Simulation summary

## oxidation of the Si–Si bond in the silicon cluster model Si(OH)₃-SiH₂OH by HO₂⁻ in aqueous solution, explicit solvation by 3 extra H2O, etchant conc. 1 M, nonconcerted oxidation, alternate mechanism to the lowest found
r2SCAN-D4/SMD//B3LYP-D4 results
remark: this method missed its lab check
activation free energy at 25 °C (largest rise from the reactants or any earlier minimum): 30.9 kJ mol⁻¹

## Si-O hydrolysis step in acidic wet etching of SiO₂ (modeled by the SiF₃-OSi(OH)₃ cluster) with aqueous H₃O⁺, 3 additional explicit water molecules, 1 M etchant, associative pathway, not the lowest path found
ωB97M-V/C-PCM//B3LYP-D4 results
remark: this method missed its lab check; probably too high, as the hydronium must stay beside the bond
activation free energy at 25 °C (largest rise from the reactants or any earlier minimum): 81.3 kJ mol⁻¹

## aqueous cleavage of the B-O bond of B(OH)2-OSi(OH)3 (a cluster model of borosilicate glass) by OH⁻ with N(CH3)4⁺, extra explicit H2O: 3, etchant: 1 mol/L, preassociated, mechanism: associative
ωB97M-V/C-PCM//B3LYP-D4 results
remark: this method missed its lab check
activation free energy at 25 °C (largest rise from the reactants or any earlier minimum): 45.0 kJ mol⁻¹
log10 of the per-bond transition state theory rate in s⁻¹ at 25 °C with 1 M preformed etchant complex: 4.9

## the aqueous cleavage of the B-N bond of B(OH)2-NHSiH3 (a cluster model of SiBN) by HF, 3 further explicit waters, etchant at 1 mol/L, an alternative to the lowest path found, associative path
LC-ωPBE-D3(BJ)/SMD//B3LYP-D4 results
remark: this method missed its lab check
activation free energy at 25 °C (largest rise from the reactants or any earlier minimum): 75.2 kJ mol⁻¹

## Si nitride Si-N bond cleavage by HF₂⁻ (Si(NH₂)(OH)₂-N(SiH₃)₂ cluster, aqueous phase), 3 additional explicit water molecules, 1 M etchant, associative pathway, not the lowest path found
ωB97M-V/SMD//B3LYP-D4 results
remark: this method missed its lab check; ωB97M-V's Si-N barriers are far below those from measured etch rates
activation free energy at 25 °C (largest rise from the reactants or any earlier minimum): 63.9 kJ mol⁻¹

## oxidation of the Ge–H bond in Ge(OH)₃-H by H₂O₂ in aqueous solution, 3 additional explicit water molecules, 1 M etchant, stepwise oxidation
ωB97M-V/C-PCM//B3LYP-D4 results
remark: this method missed its lab check; probably too high, as this functional overestimates saddles with a long O-O bond; ωB97M-V's barriers for Ge and SiGe are far above those from measured etch rates
activation free energy at 25 °C (largest rise from the reactants or any earlier minimum): 134.7 kJ mol⁻¹
decadic logarithm of the Eyring–Polanyi rate per bond in s⁻¹ at 25 °C with etchant at 1 mol dm⁻³: -10.8

## the aqueous cleavage of the Si-N bond of Si(NH2)2(OH)-NHSiH3 (a cluster model of silicon nitride) by H2O2 (keeping its O-O bond), 3 further explicit waters, etchant at 1 mol/L, an alternative to the lowest path found, associative path
r2SCAN-D4/SMD//B3LYP-D4 results
remark: this method missed its lab check; ωB97M-V's Si-N barriers are far below those from measured etch rates
activation free energy at 25 °C (largest rise from the reactants or any earlier minimum): 46.2 kJ mol⁻¹

## aqueous-phase scission of the silicon–germanium bond in Si(GeH₃)F₂-GeH₃ (a molecular model for SiGe) by HF, 3 additional explicit water molecules, 1 M etchant, associative pathway, not the lowest path found
ωB97M-V/C-PCM//B3LYP-D4 results
remark: this method missed its lab check; ωB97M-V's barriers for Ge and SiGe are far above those from measured etch rates
activation free energy at 25 °C (largest rise from the reactants or any earlier minimum): 82.9 kJ mol⁻¹

## the aqueous oxidation of the Si-Si bond of SiHF-Si on an edge of a ten-atom cage cut from silicon and capped with H, as on a (100) face (a cluster model of silicon) by H2O2, 3 further explicit waters, etchant at 1 mol/L, multistep oxidation
ωB97M-V/C-PCM//B3LYP-D4 results
remark: this method missed its lab check
activation free energy at 25 °C (largest rise from the reactants or any earlier minimum): 98.4 kJ mol⁻¹
decadic logarithm of the Eyring–Polanyi rate per bond in s⁻¹ at 25 °C with etchant at 1 mol dm⁻³: -4.4

## wet-chemical scission of the organosilicate low-k model compound Si(OSiH₃)₂(CH₃)–OSiH₃ at its Si–O bond by F⁻ plus NH₄⁺ in aqueous medium, extra explicit H2O: 3, etchant: 1 mol/L, preassociated, mechanism: associative
PBE0-D3(BJ)/SMD//B3LYP-D4 results
remark: this method missed its lab check
activation free energy at 25 °C (largest rise from the reactants or any earlier minimum): 79.9 kJ mol⁻¹
log10 of the per-bond transition state theory rate in s⁻¹ at 25 °C with 1 M preformed etchant complex: -1.2

## aqueous oxidation of the Si-Si bond of Si(GeH3)2(OH)-SiH3 (a cluster model of SiGe) by HO2⁻, 3 additional explicit water molecules, 1 M etchant, stepwise oxidation
PBE0-D3(BJ)/SMD//B3LYP-D4 results
remark: this method missed its lab check
activation free energy at 25 °C (largest rise from the reactants or any earlier minimum): 46.5 kJ mol⁻¹
decadic logarithm of the Eyring–Polanyi rate per bond in s⁻¹ at 25 °C with etchant at 1 mol dm⁻³: 4.6

## aqueous-phase Si–H hydrolysis by H2O in the SiH₂(SiH₃)-H cluster model of Si, microsolvated by 3 additional waters, in pure water, direct adduct-free channel
ωB97M-V/C-PCM//B3LYP-D4 results
remark: this method missed its lab check
activation free energy at 25 °C (largest rise from the reactants or any earlier minimum): 139.1 kJ mol⁻¹
log10 of the Eyring rate constant per bond (s⁻¹) in pure water at 25 °C: -11.6

## aqueous cleavage of the Si-O bond of Si(OSi(OH)3)2F-OSi(OH)3 (a cluster model of SiO2) by acid hydrolysis with H3O⁺, associative pathway, 3 additional explicit waters, etchant concentration 1 mol/L
PBE0-D3(BJ)/SMD//B3LYP-D4 results
remark: this method missed its lab check; probably too high, as the hydronium must stay beside the bond
activation free energy at 25 °C (largest rise from the reactants or any earlier minimum): 91.6 kJ mol⁻¹
decadic logarithm of the Eyring–Polanyi rate per bond in s⁻¹ at 25 °C with etchant at 1 mol dm⁻³: -3.3

## cleavage of the Ge–Si bond by aqueous F⁻ in the GeHF₂-SiH₃ cluster model of SiGe, associative pathway, 3 additional explicit waters, etchant concentration 1 mol/L
ωB97M-V/C-PCM//B3LYP-D4 results
remark: this method missed its lab check; B3LYP-D4 and ωB97M-V disagree, so the saddle may be misplaced; ωB97M-V's barriers for Ge and SiGe are far above those from measured etch rates
activation free energy at 25 °C (largest rise from the reactants or any earlier minimum): 139.0 kJ mol⁻¹
decadic logarithm of the Eyring–Polanyi rate per bond in s⁻¹ at 25 °C with etchant at 1 mol dm⁻³: -11.6

## aqueous cleavage of the Si-O bond of Si(CH2SiH3)(OH)2-OSiH3 (a cluster model of a low-k film or a silane's monolayer) by OH⁻, associative pathway, 3 additional explicit waters, etchant concentration 1 mol/L
r2SCAN-D4/SMD//B3LYP-D4 results
remark: this method missed its lab check
activation free energy at 25 °C (largest rise from the reactants or any earlier minimum): 63.9 kJ mol⁻¹
decadic logarithm of the Eyring–Polanyi rate per bond in s⁻¹ at 25 °C with etchant at 1 mol dm⁻³: 1.6

## breaking of the Si-Si bond by OH⁻ in aqueous solution (silicon below its native oxide modeled as the cluster Si(OSiH₃)(SiH₃)₂-SiH₃), associative pathway, 3 additional explicit waters, etchant concentration 1 mol/L
ωB97M-V/SMD//B3LYP-D4 results
remark: this method missed its lab check; rough, as its top isn't a saddle
activation free energy at 25 °C (largest rise from the reactants or any earlier minimum): 34.9 kJ mol⁻¹
decadic logarithm of the Eyring–Polanyi rate per bond in s⁻¹ at 25 °C with etchant at 1 mol dm⁻³: 6.7

## the aqueous cleavage of the P-O bond of PH(O)(OCH2CH3)-OCH2CH3 by OH⁻, 3 further explicit waters, etchant at 1 mol/L, associative path
ωB97M-V/C-PCM//B3LYP-D4 results
remark: this method missed its lab check
activation free energy at 25 °C (largest rise from the reactants or any earlier minimum): 66.1 kJ mol⁻¹
decadic logarithm of the Eyring–Polanyi rate per bond in s⁻¹ at 25 °C with etchant at 1 mol dm⁻³: 1.2

## Si–O bond cleavage in Si(OSiH₃)F₂-OSiH₃ (a cluster model of SiO₂) by HF₂⁻ in aqueous solution, 3 additional explicit water molecules, 1 M etchant, associative pathway, not the lowest path found
r2SCAN-D4/SMD//B3LYP-D4 results
remark: this method missed its lab check
activation free energy at 25 °C (largest rise from the reactants or any earlier minimum): 23.2 kJ mol⁻¹

## Ga–O bond cleavage in Ga(OH)₂(H₂O)-OGa(OH)₂(H₂O) (a cluster model of Ga₂O₃) by OH⁻ in aqueous solution, 3 more waters included explicitly, 1 mol dm⁻³ etchant, proceeds by hydrolysis
PBE0-D3(BJ)/SMD//B3LYP-D4 results
remark: this method missed its lab check; the metal has fewer neighbors than in many solids, so may react far more easily than its film; the metal may hold too few waters; ωB97M-V's barriers on metals are below measured ones; forms with a further bridge, which can be much lower, were left out
activation free energy at 25 °C (largest rise from the reactants or any earlier minimum): 30.5 kJ mol⁻¹
decadic logarithm of the Eyring–Polanyi rate per bond in s⁻¹ at 25 °C with etchant at 1 mol dm⁻³: 7.4

## aqueous reaction between the OH⁻ anion and Si(OH)₃-CH₂SiH₃ (a cluster analogue of SiC or SiCO) that breaks the Si–C linkage, associative pathway, 6 additional explicit waters, etchant concentration 1 mol/L
ωB97M-V/C-PCM//B3LYP-D4 results
remark: this method missed its lab check; B3LYP-D4 and ωB97M-V disagree, so the saddle may be misplaced
activation free energy at 25 °C (largest rise from the reactants or any earlier minimum): 109.0 kJ mol⁻¹
decadic logarithm of the Eyring–Polanyi rate per bond in s⁻¹ at 25 °C with etchant at 1 mol dm⁻³: -6.3

## the aqueous cleavage of the Si-C bond of Si(OH)3-CH2SiH3 (a cluster model of SiC or SiCO) by HF, 2 further explicit waters, etchant at 1 mol/L, an alternative to the lowest path found, associative path
ωB97M-V/C-PCM//B3LYP-D4 results
remark: this method missed its lab check
activation free energy at 25 °C (largest rise from the reactants or any earlier minimum): 171.7 kJ mol⁻¹

## the aqueous cleavage of the Si-N bond of Si(NH2)2-NH in the ring Si(NH2)2NH(SiH2NH) (a cluster model of silicon nitride) by water (helped by H3PO4), 3 further explicit waters, etchant at 1 mol/L, a second alternative to the lowest path found, associative path
ωB97M-V/C-PCM//B3LYP-D4 results
remark: this method missed its lab check; ωB97M-V's Si-N barriers are far below those from measured etch rates
activation free energy at 25 °C (largest rise from the reactants or any earlier minimum): 36.3 kJ mol⁻¹

## aqueous cleavage of the Si-N bond of SiF3-NHSiH3 (a cluster model of silicon nitride) by acetic acid, 3 additional explicit water molecules, 1 M etchant, associative pathway, not the lowest path found
LC-ωPBE-D3(BJ)/SMD//B3LYP-D4 results
remark: this method missed its lab check; rough, as a constrained structure stands in for a saddle; ωB97M-V's Si-N barriers are far below those from measured etch rates
activation free energy at 25 °C (largest rise from the reactants or any earlier minimum): 51.9 kJ mol⁻¹

## Si–Si bond rupture in aqueous medium with F⁻ as the etching species (silicon represented by the cluster SiH(OH)₂–SiH₃), associative pathway, 3 additional explicit waters, etchant concentration 1 mol/L
PBE0-D3(BJ)/SMD//B3LYP-D4 results
remark: this method missed its lab check
activation free energy at 25 °C (largest rise from the reactants or any earlier minimum): 48.3 kJ mol⁻¹
decadic logarithm of the Eyring–Polanyi rate per bond in s⁻¹ at 25 °C with etchant at 1 mol dm⁻³: 4.3

## aqueous cleavage of the Si-N bond of Si(NH2)2-NH in the ring Si(NH2)2NH(SiH2NH)2 (a cluster model of silicon nitride) by F⁻, associative pathway, 3 additional explicit waters, etchant concentration 1 mol/L
ωB97M-V/SMD//B3LYP-D4 results
remark: this method missed its lab check; ωB97M-V's Si-N barriers are far below those from measured etch rates
activation free energy at 25 °C (largest rise from the reactants or any earlier minimum): 78.5 kJ mol⁻¹
decadic logarithm of the Eyring–Polanyi rate per bond in s⁻¹ at 25 °C with etchant at 1 mol dm⁻³: -1.0
Eyring log(k2/M⁻¹ s⁻¹) per bond at 25 °C and infinite dilution: -1.0

## Si–Si bond rupture in aqueous medium with HF as the etching species (silicon represented by the cluster SiH₂(OH)–SiH₂SiH₃), 3 additional explicit water molecules, 1 M etchant, associative pathway, not the lowest path found
LC-ωPBE-D3(BJ)/SMD//B3LYP-D4 results
remark: this method missed its lab check
activation free energy at 25 °C (largest rise from the reactants or any earlier minimum): 100.3 kJ mol⁻¹

## aqueous cleavage of the Ga-O bond of Ga(OH)2(H2O)-OSi(OH)3 (a cluster model of a silicate of Ga) by acid hydrolysis with H3O⁺, 3 more waters included explicitly, 1 mol dm⁻³ etchant, proceeds by hydrolysis
LC-ωPBE-D3(BJ)/SMD//B3LYP-D4 results
remark: this method missed its lab check; the metal has fewer neighbors than in many solids, so may react far more easily than its film; the metal may hold too few waters; ωB97M-V's barriers on metals are below measured ones; forms with a further bridge, which can be much lower, were left out
activation free energy at 25 °C (largest rise from the reactants or any earlier minimum): 33.3 kJ mol⁻¹
decadic logarithm of the Eyring–Polanyi rate per bond in s⁻¹ at 25 °C with etchant at 1 mol dm⁻³: 7.0

## the aqueous cleavage of the Si-N bond of SiF3-N(SiH3)2 (a cluster model of silicon nitride) by HF with H3PO4, 3 further explicit waters, etchant at 1 mol/L, its parts already together, associative path
LC-ωPBE-D3(BJ)/SMD//B3LYP-D4 results
remark: this method missed its lab check; ωB97M-V's Si-N barriers are far below those from measured etch rates
Δ‡G at 25 °C (greatest increase from the reactants or any preceding local minimum, counting those off the path): 51.4 kJ mol⁻¹
log10 of the per-bond transition state theory rate in s⁻¹ at 25 °C with 1 M preformed etchant complex: 3.8

## the aqueous cleavage of the P-O bond of PO(OH)2-OSi(OH)3 (a cluster model of phosphosilicate glass) by HF, 3 further explicit waters, etchant at 1 mol/L, an alternative to the lowest path found, associative path
ωB97M-V/C-PCM//B3LYP-D4 results
remark: this method missed its lab check
activation free energy at 25 °C (largest rise from the reactants or any earlier minimum): 115.9 kJ mol⁻¹

## H₃PO₄-induced splitting of the Si–N bond in a water-solvated silicon nitride cluster (SiF₃-NH₂), 3 additional explicit water molecules, 1 M etchant, associative pathway, not the lowest path found
ωB97M-V/C-PCM//B3LYP-D4 results
remark: this method missed its lab check; rough, as a constrained structure stands in for a saddle; ωB97M-V's Si-N barriers are far below those from measured etch rates
activation free energy at 25 °C (largest rise from the reactants or any earlier minimum): 84.5 kJ mol⁻¹

## cleavage of the Ge–Ge bond in GeH₂(OH)-GeH₃ (Ge cluster model) by F⁻ in aqueous solution, with 3 extra explicit solvent waters and 1 molar etchant, a second alternative (associative) to the lowest-lying pathway found
PBE0-D3(BJ)/SMD//B3LYP-D4 results
remark: this method missed its lab check; rough, as a constrained structure stands in for a saddle; ωB97M-V's barriers for Ge and SiGe are far above those from measured etch rates
activation free energy at 25 °C (largest rise from the reactants or any earlier minimum): 123.2 kJ mol⁻¹

## aqueous-phase reaction of H2O with SiH₂(OH)-SiH₂OH (Si cluster model) that breaks the Si-Si bond, model with 3 extra explicit waters, reacting associatively in pure water
PBE0-D3(BJ)/SMD//B3LYP-D4 results
remark: this method missed its lab check
activation free energy at 25 °C (largest rise from the reactants or any earlier minimum): 106.7 kJ mol⁻¹
log10 of the Eyring rate constant per bond (s⁻¹) in pure water at 25 °C: -5.9